{"compound": "normal spinel zinc orthostannate", "method": "hybrid DFT (HSE06)", "calculated band gap Eg [eV]": 2.32}
{"compound": "Sm2CuAs3O", "space_group": "Pnma", "method": "DFT (r2SCAN)", "E_form [eV atom⁻¹]": -1.63}
{"compound": "Ag2HgSiTeSe3", "space_group": "Cm", "method": "r2SCAN+rVV10", "E_form [eV atom⁻¹]": -0.24}
{"compound": "Be7ZnSn8Sb16", "space_group": "I-4, #82", "method": "HSEsol", "calculated band gap Eg [eV]": 0.54}
{"compound": "Ba4HgSn11O16", "space_group": "Pm", "method": "r2SCANh", "E_form [eV atom⁻¹]": -1.75}
{"compound": "SrPd4Si2", "space_group": "P42/mnm, #136", "method": "DFT (r2SCAN)", "E_form [eV atom⁻¹]": -0.71}
{"compound": "Ba2CdBr6", "space_group": "P21/c, #14", "method": "DFT (r2SCAN)", "E_form [eV atom⁻¹]": -2.05}
{"compound": "AlTi7N8", "space_group": "Fm-3m, #225", "method": "DFT (PBEsol)", "modulus of rigidity (G) [GPa]": 194, "Young's modulus E [GPa]": 477}
{"compound": "CaMgPd", "space_group": "Pnma, #62", "system": "(112) surface plane", "method": "r2SCAN+rVV10", "specific surface energy [J/m^2]": 0.97}
{"compound": "YPt2B", "space_group": "P6222, #180", "method": "DFT (r2SCAN)", "equilibrium crystal shape (ECS) elongation": 1.11, "Wulff shape flatness": 1, "area-averaged γ of the equilibrium crystal shape (ECS) [J/m^2]": 1.82, "formation energy of a 5 nm nanoparticle [eV atom⁻¹]": -0.872, "sphericity of the Wulff shape": 0.98}
{"compound": "cesium silver antimony chloride double perovskite", "method": "r2SCAN+rVV10", "magnetic moment per atom [Bohr magnetons per atom]": 0.00}
{"compound": "Cd3TeS2", "space_group": "Fdd2, #43", "method": "py-sc-fermi, on r2SCAN's energies with HSE06's band edges", "electron chemical potential at 700 K measured from the top of the valence band [eV]": 0.65, "log₁₀ of the hole density p (cm⁻³) at 700 K": 15.2}